DFT results

Calculations on the reaction O-H* + Sn(OMe)4 → O-Sn(OMe)3* + MeOH (first ligand exchange) on α-cristobalite SiO2(101) with 4.9 single silanols per nm² (1.63 nm² cell) with r2SCAN+rVV10 yield an E$_{HOMO}$ (slab, vs. vacuum, after reaction, any gas product removed) of -6.86 eV, a vacuum-referenced LUMO level of the slab after the step and desorption of any gaseous product of -2.84 eV and a net change over the step in the simulation cell's out-of-plane dipole (positive outwards, initial surface to final surface, any gas-phase product removed) of 0.35 e Å.